- InGaZnO4 in a low-density amorphous state at 5.24 g/cm³, In atom (with a share of the trapped electrons; neighbours O at 2.13, 2.14 and 2.15 Å; nearest metal Ga at 2.64 Å; 2.62 Å from the defect) at interstitial H (charge -1; as a hydroxyl; nearest metals Zn at 2.5 Å, Ga at 2.5 Å, In at 2.6 Å, In at 2.7 Å and Zn at 3.0 Å): r2SCAN meta-GGA (remark: a learned potential made the glass; metals trap two of the electrons, and in HSE06 such forms are almost never as stable as charge +1; includes a lasting rearrangement of the glass) number of s electrons gained within the atom's sphere on introducing the defect 0.15
- In-Ga-Zn oxide (amorphous, 3:2:1 metal atomic ratio), In atom (with a share of the trapped electrons; neighbours O at 2.21, 2.25, 2.33 and 2.35 Å; nearest metal Ga at 3.17 Å; 1.75 Å from the defect) at an O vacancy (charge 0; the missing O was bonded to 2 In and 1 Ga; nearest metals In at 1.8 Å, In at 2.3 Å, Ga at 2.6 Å, Ga at 3.0 Å and Ga at 3.3 Å): r2SCAN meta-GGA (remark: a learned potential made the glass; it may ionize in a larger cell) number of s electrons gained within the atom's sphere on introducing the defect 0.21
- In-Ga-Zn oxide (amorphous, 3:1:2 metal atomic ratio), In atom (with a share of the trapped electrons; neighbours O at 2.05, 2.08, 2.27, 2.33 and 2.59 Å; nearest metal In at 2.82 Å; 3.59 Å from the defect) at interstitial H (charge -1; as a hydroxyl; nearest metals Zn at 2.2 Å, In at 2.5 Å, In at 2.7 Å, Ga at 3.3 Å and Ga at 3.3 Å): r2SCAN meta-GGA (remark: a learned potential made the glass; the structure isn't a minimum in HSE06; it may ionize in a larger cell; metals trap two of the electrons, and in HSE06 such forms are almost never as stable as charge +1; includes a lasting rearrangement of the glass) number of s electrons gained within the atom's sphere on introducing the defect 0.07
- amorphous-phase Ga2O3, Ga atom (with a share of the trapped electrons; neighbours O at 1.87, 1.96 and 2.02 Å; nearest metal Ga at 2.63 Å; 1.26 Å from the defect) at an O vacancy (charge 0; the missing O was bonded to 2 Ga; nearest metals Ga at 1.3 Å, Ga at 1.6 Å, Ga at 3.0 Å, Ga at 3.5 Å and Ga at 3.7 Å): r2SCAN meta-GGA (remark: a learned potential made the glass; includes a lasting rearrangement of the glass) number of s electrons gained within the atom's sphere on introducing the defect 0.10